DFT results

## low-density a-InGaZnO$_{4}$ (ρ = 5.24 g/cm³), H atom (neighbours In at 1.79 Å (which has 4 O), Zn at 2.22 Å (4 O), In at 2.27 Å (5 O); nearest O at 2.59 and 2.74 Å) at an O vacancy holding two H (charge +2; as one H on metal and a hydroxyl; the missing O was bonded to 2 In and 2 Zn; nearest metals In at 2.0 Å, In at 2.2 Å, Zn at 2.2 Å, Zn at 2.3 Å and Ga at 3.4 Å)
DFT (r2SCAN) results
remark: such values missed their lab check, which had only other elements; a learned potential made the glass
quadrupolar coupling C_Q(²H): 0.050 MHz
electric field gradient asymmetry parameter: 0.23

## a-InGaZnO (In:Ga:Zn = 2:1:3), H atom (neighbours In at 1.88 Å (which has 5 O), In at 2.07 Å (5 O); nearest O at 2.62 and 2.75 Å) at an O vacancy holding two H (charge 0; as two H on metals; the missing O was bonded to 1 In and 2 Zn; nearest metals Zn at 2.2 Å, In at 2.2 Å, Zn at 2.4 Å, In at 2.9 Å and Zn at 3.2 Å)
DFT (r2SCAN) results
remark: such values missed their lab check, which had only other elements; a learned potential made the glass
quadrupolar coupling C_Q(²H): 0.033 MHz
electric field gradient asymmetry parameter: 0.83

## a-InGaZnO (In:Ga:Zn = 2:2:1), H atom (neighbours In at 1.84 Å (which has 5 O), In at 1.90 Å (5 O); nearest O at 2.52 and 2.56 Å) at interstitial H (charge -1; as H on metal; nearest metals In at 1.8 Å, In at 1.9 Å, Ga at 2.7 Å, Ga at 3.2 Å and In at 3.4 Å)
DFT (r2SCAN) results
remark: such values missed their lab check, which had only other elements; a learned potential made the glass; usually not the lowest form at this charge
quadrupolar coupling C_Q(²H): 0.063 MHz
electric field gradient asymmetry parameter: 0.32

## a-InGaZnO (In:Ga:Zn = 3:1:1), H atom (neighbours Zn at 1.67 Å (which has 4 O), In at 1.94 Å (5 O); nearest O at 2.76 and 2.77 Å) at interstitial H (charge -1; as H on metal; nearest metals Zn at 1.7 Å, In at 1.9 Å, In at 3.0 Å, In at 3.3 Å and Ga at 3.4 Å)
LAK on r2SCAN geometries results
remark: such values missed their lab check, which had only other elements; a learned potential made the glass; usually not the lowest form at this charge
quadrupolar coupling C_Q(²H): 0.064 MHz
electric field gradient asymmetry parameter: 0.27